Calculated properties

When Ce2Ir3Si5 (Ibam) is calculated with r2SCAN, the magnetic moment is 0.00 μB/atom.
When BaCa(SO4)2 (P-3m1) is calculated with r2SCAN, the bulk over shear modulus is 2.20, the longitudinal sound speed is 5.39 km/s, the transverse sound speed is 2.87 km/s, the mean sound speed is 3.21 km/s, the Debye temperature is 379 K and the minimum lattice thermal conductivity is 0.98 W/(m K).